Q: What does DFT-PBEsol give for La2Ni2GaAs in Imm2 (+1.5% biaxial strain in the (001) plane, other dimensions held)?
A: The average nearest-neighbor distance is 2.646 Å, the shortest Ga–X distance (X in the first shell) is 2.420 Å and the distance from gallium to the furthest atom in its first coordination sphere is 2.437 Å.

Task: estimate the B3LYP result for Pt₃TeO₆ in R3, rhombohedral.
Answer: calculated band gap 0.7 eV

Task: estimate the DFT-PBEsol result for Sr₂AgCrO₄ in P4/mmm, tetragonal (remark: not the ground state).
Answer: DOS within ~0.2 eV of E_F 0.258 states/eV per atom, spin polarization P close to the Fermi level 76.85 % and largest atomic spin magnetic moment 3.296 μB

Q: What does AM05 give for NiCuZn2 in Pmmm?
A: The softest optical mode frequency at q = 0 (negative if unstable) is 142.4 cm^-1.